{"formula": "CsCu2CoBr8", "sg": "P-1", "xc": "HSE06", "sizes of the largest moments within atomic spheres (Co) [μB]": 2.59, "sizes of the largest moments within atomic spheres (Cu) [μB]": 0.59, "sizes of the largest moments within atomic spheres (Br) [μB]": 0.13}
{"formula": "CoLi2Rb2O4", "sg": "P-1", "xc": "HSE06", "sizes of the largest moments within atomic spheres (Co) [μB]": 3.04, "sizes of the largest moments within atomic spheres (O) [μB]": 0.47}
{"formula": "ThScI6", "sg": "P-31m", "xc": "HSE06", "sizes of the largest moments within atomic spheres (Sc) [μB]": 0.48}
{"formula": "TiNaK2F6", "sg": "Immm", "xc": "HSE06", "sizes of the largest moments within atomic spheres (Ti) [μB]": 0.72}
{"formula": "MnCuBr3", "sg": "P21/m", "xc": "HSE06", "sizes of the largest moments within atomic spheres (Mn) [μB]": 4.55}
{"formula": "Ni2SrCs3F9", "sg": "P-3m1", "xc": "HSE06", "sizes of the largest moments within atomic spheres (Ni) [μB]": 1.76}
{"formula": "V4Cs2O9", "sg": "P42/m", "xc": "HSE06", "sizes of the largest moments within atomic spheres (V) [μB]": 0.69}
{"formula": "KMnPO3F3", "sg": "P21/c", "xc": "HSE06", "sizes of the largest moments within atomic spheres (Mn) [μB]": 3.31}